Within r2SCAN+U, CrSbO4 (I41md) is found to have a largest altermagnetic band splitting of 0.40 eV, an average AM spin splitting of 0.073 eV and an E(lowest non-altermagnetic order) − E(lowest altermagnetic order) of 3.9 meV per magnetic atom.